DFT results

## Al2 P1 Zr6 (P-62m), neutral zirconium-site vacancy (11-fold site), 27-site supercell, all Δμ = 0 relative to the elemental phases
TM results
remark: doubtful: it includes the strain energy of another functional's geometry
formation enthalpy: 3.6 eV

## Ag1 In4 Sb1 Se8 (R3m), neutral antimony antisite on the indium site (4-fold site), 28-site supercell, all Δμ = 0 relative to the elemental phases
PET-OMat-S (machine-learned potential) results
formation enthalpy: 1.0 eV